Calculated properties

gamma-MnS (space group P63mc), at 2 GPa | PBEsol+DMFT (remark: not the ground state) | calculated band gap: 1.19 eV